Calculated properties

Q: What does CCSD(T)//ωB97X-D3(BJ) give for the reaction SiH(OSiH₃)(g) → SiH(g) + SiH₃O(g) (remark: not checked against measurements)?
A: The bond dissociation energy (BDE) at 0 K is 5.34 eV.

Task: estimate the transition-state theory on HSE06-D3(BJ)//r2SCAN+rVV10 result for the reaction Hf(NMe2)4 → Hf(NMe2)3* + NMe2* (Hf(NMe2)4 = tetrakis(dimethylamido)hafnium) at a full inhibitor layer of aniline (bound by aniline + OH* → C6H6N* + H2O; 4.2 per nm²) on Cu₂O(100) surface bearing 5.6 bridging OH groups per nm², representing the native oxide of copper (10 Pa gas pressure, 1.43 nm² cell) (remark: not checked against measurements; from a constrained structure, not a true saddle; with estimated vibrations).
Answer: log10 k_fwd (k_fwd in s⁻¹, adsorbed reactant) at 250 °C -47.3

Task: estimate the PBE0-D3(BJ)//ωB97X-D3(BJ) result for gaseous Ir(OH) (name: hydroxoiridium) (remark: the singlet is spin-contaminated, so the true gap is probably about twice this).
Answer: relative electronic energy of the singlet (triplet = 0) 0.27 eV

Q: What does r2SCAN-D4//ωB97X-D3(BJ) give for the reaction Lu(OH)₂(g) → Lu(OH)(g) + OH(g) (remark: not checked against measurements)?
A: The bond dissociation energy (BDE) at 0 K is 4.80 eV.

Q: What does transition-state theory on optB88-vdW//r2SCAN+rVV10 give for the reaction SiMe(NMe2)3 → SiMe(NMe2)2* + NMe2* (SiMe(NMe2)3 = tris(dimethylamino)(methyl)silane) on amorphous HfO₂ surface with an OH density of 6.7 nm⁻² (10 Pa gas pressure, 1.19 nm² cell) (remark: r2SCAN+rVV10 missed its lab check on sticking probabilities; one patch of a glass that a learned potential made; with estimated vibrations)?
A: The log10 k_fwd (k_fwd in s⁻¹, adsorbed reactant) at 250 °C is -4.1.

Task: estimate the ωB97M-V/SMD//B3LYP-D4 result for the second intermediate in the aqueous oxidation of the Si-Si bond of SiF3-SiH3 (a cluster model of silicon) by H2O2 (3 further explicit waters, etchant at 1 mol/L, multistep oxidation; at this point: adduct).
Answer: WBI(Si–Si_leaving) 0.86, partial charge on the central Si from IAO population analysis 1.65 e, partial charge on the leaving silicon from intrinsic atomic orbital analysis 0.28 e and WBI(Si–O, new bond) 0.51

Q: What does optB88-vdW//rev-vdW-DF2 give for H loss from SiH₂I* to give SiHI* and H* on the Si-terminated (210) facet of TiSi (axis convention b < c < a) (remark: not checked against measurements)?
A: The reaction energy with each species adsorbed separately is 0.11 eV.

Q: What does PBEsol give for cubic cobalt disilicide (Fm3̄m, No. 225) (fluorite phase, constant 2 GPa hydrostatic tensile prestress, uniaxial tension along [111] with all other stresses relaxed, stress and strain measured from the prestressed state)?
A: The σ_true at 12.5% tensile strain is 16.3 GPa, the σ_true at 15% tensile strain is 20.5 GPa, the σ_true at 17.5% tensile strain is 24.1 GPa, the σ_true at 20% tensile strain is 27.1 GPa and the σ_true at 22.5% tensile strain is 29.5 GPa.